Task: estimate the PBEsol result for Ti2ZrC3 in P-3m1.
Answer: density of states within about 0.2 eV of the Fermi energy 0.151 states/eV per atom, direction-averaged Drude plasma frequency 3.470 eV, ħω_p,ab 3.376 eV, ħω_p,c 3.651 eV, direction-averaged ρλ 25.30 10⁻¹⁶ Ω m² and resistivity–mean free path product in the basal plane 27.37 10⁻¹⁶ Ω m²

Task: estimate the PBEsol result for tetragonal GaBAs₂ in No. 115 (biaxially strained by +2.4% in the (001) plane, cell otherwise fixed).
Answer: energy difference ΔE with respect to the unstrained lattice 12.42 meV per atom and mean in-plane stress (negative in compression) 4.750 GPa